First-principles data

Compound	Space group	Case	Method	Remark	Result
GaInO4Zn	P2/m	N_i, cation-ordered cell, M = 0 μB at charge +5, M = 1 μB at charge +4	HSE06	a lower electronic state was found; one charge is never the lowest (negative U); an unsure charge correction; such values missed their lab check	free-to-bound emission linewidth at 0 K (electron capture in charge state +5) 0.45 eV
Al	Fm-3m	free-standing 1.15 nm thick (111) film, 5 atomic planes, ordered array of 7.3 H adatoms per nm² on the upper surface, at 300 K, current flow in the [1-21] direction	PBEsol on rescaled r²SCAN geometries	not checked against measurements	ballistic conductance per unit width at E − EF = -0.2 eV 14.5 G₀/nm; ballistic conductance per unit width at E − EF = -0.1 eV 15.0 G₀/nm; ballistic conductance per unit width at E − EF = +0.1 eV 15.5 G₀/nm; ballistic conductance per unit width at E − EF = +0.2 eV 15.4 G₀/nm
isolated F atom on suspended pristine monolayer h-BN	-	at the maximum of the minimum-energy path through the sheet	rev-vdW-DF2 on r²SCAN+rVV10 geometries	bonds of the sheet break open	total spin magnetic moment 1 μB
two-atom system of uncharged N and Zn in free space	-	lowest-energy state found, separate α and β spatial orbitals	scalar-relativistic r²SCAN	-	net unpaired electron count at an internuclear distance of 1.5 Å 1; net unpaired electron count at an internuclear distance of 1.6 Å 1; net unpaired electron count at an internuclear distance of 1.8 Å 3; net unpaired electron count at an internuclear distance of 2 Å 3
surface reaction cyclo[CCHCHCHCHCH](ads) → cyclo[CCHCHCCHCH](ads) + H(ads) on W(110)	-	-	rev-vdW-DF2	not checked against measurements	ΔE of reaction with adsorbates at infinite separation -0.11 eV
In-Ga-O in the amorphous phase (In:Ga at. ratio 1:2)	-	In atom (bonded to 5 O and 1 H; to 5 O without the defect; 1.88 Å from the defect) at interstitial H (charge -1; as H on metal; nearest metals In at 1.9 Å, In at 1.9 Å, Ga at 2.7 Å, Ga at 2.8 Å and Ga at 3.3 Å)	HSE06 on r²SCAN geometries	such values missed their lab check, which had only other elements; a learned potential made the glass; usually not the lowest form at this charge	quadrupole coupling constant C_Q of ¹¹⁵In 235 MHz
Gd-doped polar orthorhombic ZrO2 (Pca2₁) with Gd on 6.25% of cation sites and charge-compensating vacancies on 1.56% of O sites	-	(001) growth plane, -2% biaxial strain, disorder represented by a single quasi-random Zr30Gd2O63 supercell	LDA	not checked against measurements	cell length a 5.111 angstrom; b 4.942 angstrom; lattice constant c 5.140 angstrom
amorphous SiO2 with 4.1×10¹⁴ OH/cm²	-	reaction OH* + iPrOH → OiPr* + H2O (iPrOH = isopropanol), A = 1.45 nm² per cell	ωB97M-V//r²SCAN+rVV10 with a CCSD(T) cluster correction	not checked against measurements; one patch of a glass that a learned potential made; the slab has a lower form	E(separated products) − E(separated reactants) -0.19 eV
the product complex of the gas-phase reaction SiCl3(CH2CH2CH3) + Si(NH2)4 → SiCl2(NH2)(CH2CH2CH3) + SiCl(NH2)3	-	singlet; second reactant: a molecular model of an amino group; surface modeled: silicon nitride	ωB97X-D3(BJ)	-	r(Si–Cl) of the scissile bond 4.79 angstrom; Si–Cl Mayer BO (bond cleaved in the reaction) 0.00; r(Si–N) of the scissile bond 3.75 angstrom; Si–N Mayer BO (bond cleaved in the reaction) 0.00; d(Si–N) for the bond formed by the reaction 1.70 angstrom; Mayer bond order of the Si–N bond formed in the reaction 1.24
one V atom on free-standing monolayer 1H-MoS2 with a 21.8° tilt boundary of pentagons and heptagons, with S-S bonds	-	where it lands, in a periodic sheet of 120 atoms	HSE06+rVV10 on r²SCAN+rVV10 geometries	the cell has a second, opposite boundary	E_HOMO − E_vac (atom side) -5.72 eV; LUMO energy referenced to vacuum at the atom-bearing face -5.34 eV
Si0.5Ge0.5(100) 2×1 with a single Cl bonded to each dimer atom	-	etch step (*Ge)(*Si)SiCl2 → the surface without it + SiCl2(g) (SiCl2 leaving; once the site has reacted with 1 HCl), surface area of 1.22 nm² per cell	r²SCAN+rVV10	includes the strain of a crowded layer; one random arrangement of the alloy	ZPE(separated products) − ZPE(reactants) -0.09 eV
atomic Mo adlayer on Si-terminated Mo3Si(110)	-	in-plane cell area 1.35 nm²	r²SCAN+rVV10//rev-vdW-DF2	not checked against measurements; lies above a mixture of thinner and denser layers in rev-vdW-DF2	E_form per adsorbate (mean, 14.8 nm⁻², μ_Mo = bulk Mo) 0.50 eV
Ba-doped polar orthorhombic HfO2 (Pca2₁) with Ba on 3.12% of cation sites and charge-compensating vacancies on 1.56% of O sites	-	(001) film with εxx = εyy = -1% in the film plane, one Hf31BaO63 SQS supercell, all polar units switched together via the tetragonal phase	LDA	not checked against measurements	ΔEsw (switching barrier) 88.0 meV per formula unit; energy of the switched state relative to the initial state, with the dopant sites unchanged 53.5 meV per formula unit; spontaneous polarisation along c, taken as half the switched charge 53.0 μC/cm²
GaP	F-43m	In on Ga's site at the coherent twin boundary on (111), a rotation twin, charge 0, relative to its site in the bulk	r²SCAN (VASP)	not checked against measurements	relative energy of the site in a hexagonally stacked layer 1.2 Å from the fault centre towards the anion-terminated face -0.028 eV; site energy ΔE in a cubic stacking environment, 2.0 Å from the centre of the planar defect towards the cation-terminated face -0.013 eV; site energy E_site in cubic (ABC) stacking at a distance of 4.3 Å from the central plane of the fault in the anion-face direction 0.001 eV; site energy ΔE in a cubic stacking environment, 5.1 Å from the centre of the planar defect towards the cation-terminated face 0.000 eV; site energy E_site in cubic (ABC) stacking at a distance of 7.5 Å from the central plane of the fault in the anion-face direction 0.000 eV
gas-phase oxidative addition Rh(C2H4)Cp + CH3CH2I → Rh(C2H4)(C2H5)CpI	-	-	PW6B95-D3(BJ)//ωB97X-D3(BJ)	the same calculation in ωB97M-V missed its lab check on activation energies; backside and radical paths weren't searched	298 K activation enthalpy for the singlet channel measured from the separated-reactant asymptote 2.1 kJ mol⁻¹
BN(C(CH3)(NCH3))(CH3) adsorbed on Co(0001)	-	-	RPBE//rev-vdW-DF2	the same calculation in rev-vdW-DF2 missed its lab check	energy of formation from BH3(g), NH3(g), CH4(g) and H2(g) 3.74 eV
amorphous Si3N4 with 4.3 NH2 and 4.3 NH per nm²	-	MoO2Cl2 adsorbed on a full inhibitor layer of hexafluoroacetylacetone (enol) (bound by Hhfac + NH2* → C5HO2F6* + NH3; 1.7 per nm²), 1.16 nm² cell	transition-state theory on optB88-vdW//r²SCAN+rVV10	not checked against measurements; one patch of a glass that a learned potential made; the slab has a lower form; with estimated vibrations	log10(k_des/s⁻¹) for molecular desorption at 250 °C 12.7
amorphous Al2O3 with 7.2 OH per nm²	-	reaction O-H* + AsH3 → O-AsH2* + H2, 1.11 nm² cell	rev-vdW-DF2//r²SCAN+rVV10	r2SCAN+rVV10 missed its lab check on barriers; a lower path may exist; one patch of a glass that a learned potential made; the slab has a lower form	barrier height measured from the adsorbed state 1.82 eV; transition-state level, with the zero of energy at the separated reactants 1.47 eV
exchange reaction Ga(C2H5)3(g) + AlCl3(g) → Ga(C2H5)2Cl(g) + Al(C2H5)Cl2(g)	-	-	PW6B95-D3(BJ)//ωB97X-D3(BJ)	not checked against measurements	ΔrH(298 K) -18.7 kJ mol⁻¹
slab model of the monoclinic Hf0.5Zr0.5O2 (001) surface (P21/c, free-standing, 6 cation layers)	-	Hf/Zr in alternate layers, double-sided adsorption, 1 NH3 per side, cell area 27 Å²	HSE06 on r²SCAN+rVV10 geometries	not checked against measurements; sensitive to the arrangement of H	absolute difference in E_vac between the top and bottom surfaces 0.15 eV; IP − IP_bare (each from the bulk valence band edge and averaged over both faces) -1.17 eV
the gas-phase dissociation CFClBr2 → CFBr2 + Cl	-	-	r²SCAN-D4//ωB97X-D3(BJ)	not checked against measurements	bond dissociation energy at 0 K 3.02 eV
hydroxylated rutile SnO2(110), with 4.7 terminal OH and 4.7 bridging OH per nm²	-	-	PBEsol ΔSCF on r²SCAN+rVV10 geometries	its lab check passed, but had no case like this	binding energy Eb of the 1s level of interior oxygen approximately 7 Å deep (with respect to the vacuum level, aligned to one measured peak) 535.94 eV
Ir	Fm-3m	Hf on Ir's site	r2SCAN	not checked against measurements	E_sol(Hf) vs. bulk Hf -2.66 eV
Ga2O3 with an amorphous structure	-	O atom (of a hydroxyl; neighbours Ga at 1.92 Å (which has 4 O), Ga at 1.93 Å (5 O); H at 0.968 Å; 0.97 Å from the defect) at interstitial H (charge +1; as a hydroxyl; nearest metals Ga at 2.5 Å, Ga at 2.6 Å, Ga at 2.9 Å, Ga at 3.0 Å and Ga at 3.3 Å), broadening width 1 eV, energies corrected to reproduce the experimental peak in ZnO	r²SCAN with a full core hole	such values missed their lab check; a learned potential made the glass	O K-edge absorption onset at a cross section of 0.25 Mb 534.52 eV; spectral centroid Ec of the oxygen K-edge absorption in the range 528 to 548 eV 539.53 eV; energy of the 1st of 2 peaks in the oxygen K-edge X-ray absorption spectrum 536.3 eV; absorption peak position E_peak at the O K edge (peak 2 of 2) 542.8 eV
the reaction CCHCHCHCH(C)O* → CHCHCHC* + CCHO* on Ru(10-11)	-	-	harmonic transition-state theory on optB88-vdW//rev-vdW-DF2	the same calculation in rev-vdW-DF2 missed its lab check on barriers	lg(k_fwd/s⁻¹) at 200 °C 9.2; lg(k_fwd/s⁻¹) at 300 °C 9.9; lg(k_fwd/s⁻¹) at 400 °C 10.5; 300 °C reverse rate constant per site at unit coverages, log10(k/s⁻¹) 1.1
2H-Se2W	P6_3/mmc	As_Se	r²SCAN+rVV10 with HSE06 band edges	this method missed its lab check	maximum stable charge state 0.00 e; lowest stable charge state q -1 e
two-atom system of uncharged P and Au in free space	-	projectile: P, target: Au at rest, energy: lab frame, scattering: classical, potential: repulsive part, state: lowest found	scalar-relativistic r²SCAN	not checked against measurements	Sn(E = 116 eV) 109 eV Å²; Sn(E = 347 eV) 209 eV Å²; Sn(E = 1157 eV) 373 eV Å²; Sn(E = 3472 eV) 568 eV Å²
HfO2	Pca2_1	H_i-H_i complex, charge 0, C1 symmetry, local vibrational mode: the 4th highest of 4, mainly a rattling of the whole H2 molecule	r2SCAN	-	KE(H)/KE(mode) for one of the defect's two H atoms 0.66; fractional contribution to the mode's kinetic energy from the defect's other hydrogen atom 0.24
Ga-Zn-O in the amorphous phase (Ga:Zn at. ratio 5:1)	-	O atom (bonded to 3 Ga; 2.93 Å from the defect) at an O vacancy (charge +2; the missing O was bonded to 3 Ga; nearest metals Ga at 2.3 Å, Ga at 2.3 Å, Ga at 2.6 Å, Ga at 2.8 Å and Ga at 3.5 Å)	HSE06 on r²SCAN geometries	such values missed their lab check; a learned potential made the glass	nuclear quadrupole coupling constant C_Q of ¹⁷O 6.58 MHz
As_Si at the (101) twin boundary of MnP-type NiSi	-	substitutional at the most open Si site, one solute per 1.01 nm²	r2SCAN	not checked against measurements	E_seg relative to a substitutional site in bulk NiSi (negative if bound) -0.25 eV
amorphous In-Ga-Zn oxide (In:Ga:Zn = 2:1:3)	-	O atom (bonded to 1 In and 3 Zn; 3.58 Å from the defect) at interstitial H (charge -1; as a hydroxyl; nearest metals Ga at 2.4 Å, Zn at 2.5 Å, Zn at 2.5 Å, In at 2.5 Å and Zn at 2.6 Å)	LAK on r²SCAN geometries	such values missed their lab check; a learned potential made the glass; it may ionize in a larger cell; metals trap two of the electrons, and in HSE06 such forms are almost never as stable as charge +1; includes a lasting rearrangement of the glass	nuclear quadrupole coupling constant C_Q of ¹⁷O -2.22 MHz
Al-doped polar orthorhombic HfO2 (Pca2₁) with Al on 6.25% of cation sites and charge-compensating vacancies on 1.56% of O sites	-	(111) layer under equibiaxial strain of -1%, one Hf30Al2O63 special quasi-random cell, domain-wall-free switching through Pbcm with oxygen displaced across the cation layers	r²SCAN+rVV10	-	cell volume per cation at the saddle point 31.92 Å^3; computed band gap (at the transition state) 3.99 eV